First-principles data

Calculations on HfCl4 adsorbed on a full inhibitor layer of 1,2,4-triazole (bound by triazole + OH* → C2H2N3* + H2O; 4.2 per nm²) on a-HfO$_{2}$ with an OH site density of 6.7 sites/nm² (1.19 nm² cell, gas at 10 Pa) with transition-state theory on optB88-vdW//r2SCAN+rVV10 (remark: not checked against measurements; one patch of a glass that a learned potential made; with estimated vibrations) yield a log10 of the fractional coverage of physisorbed or chemisorbed intact molecules in equilibrium with the gas at 250 °C, not counting reactions of -0.5.

With optB88-vdW//r2SCAN+rVV10, we obtain for the reaction Ru(tmm)(CO)3 → Ru(tmm)(CO)2* + CO* (Ru(tmm)(CO)3 = tricarbonyl(trimethylenemethane)ruthenium) at a full inhibitor layer of 1,3-dimethylimidazol-2-ylidene (bound by IMe → C5H7N2* + ½ H2; 3.4 per nm²), less one molecule per cell, on bare TiN(100) (1.78 nm² cell) (remark: not checked against measurements; its electronic state is in doubt) an energy change of reaction from isolated reactants to adsorbed products of -0.30 eV.